* O adatom on Ir(111) precovered with 3.9 CH per nm², lateral cell area: 1.03 nm²: RPBE//rev-vdW-DF2 (remark: the same calculation in rev-vdW-DF2 missed its lab check on clean surfaces) formation energy w.r.t. H2O(g) + H2(g) 1.11 eV, adsorption energy relative to that on the clean surface (positive = destabilized) 0.27 eV
* SiOC(CH3)(CHC(CH3)(O)) adsorbed on Mo(110): optB88-vdW//rev-vdW-DF2 (remark: the same calculation in rev-vdW-DF2 missed its lab check; some starts fell apart, so it may be short-lived) ΔE_form (ref. CH4(g), H2O(g), SiH4(g), H2(g)) 2.13 eV
* Ru(cyclo[CCHCHCHCH]) adsorbed on Ru(0001) precovered with 3.9 N per nm², lateral cell area: 1.02 nm²: rev-vdW-DF2 (remark: this method missed its lab check on clean surfaces; the layer rearranges into a higher form than its reference, and a lower one may exist; the search may have missed a lower arrangement of the layer) formation energy referenced to solid Ru and gas-phase CH4 and H2 6.10 eV
* N_O in a-InGaZnO4 (cooling rate 270 K/ps), O site originally coordinated by two Zn (2.00, 2.00 Å), In (2.09 Å) and Ga (2.26 Å), EF at the CBM, referenced to ½N2 and ½O2: DFT-HSE06 (remark: a learned potential made the glass; not checked against measurements, and a related check on crystals missed; a single hole may be bound too weakly; one site in one model) energy of formation for charge state 0 4.32 eV
* CH2OH_ads on rhodium (211): optB88-vdW//rev-vdW-DF2 (remark: the same calculation in rev-vdW-DF2 missed its lab check) E_form (ref. CH4(g), H2O(g), H2(g)) 0.54 eV
* interstitial F in amorphous In-Ga-Zn-O with an In:Ga:Zn atomic ratio of 2:2:1, site where it relaxes to a fluoride ion in the -1 charge state, F coordinated to two Ga (2.15, 2.25 Å) and one In (2.27 Å), Fermi level at the CBM, referenced to ½F2: DFT-r2SCAN (remark: a learned potential made the glass; not checked against measurements; one site in one model) energy of formation for charge state -1 -2.86 eV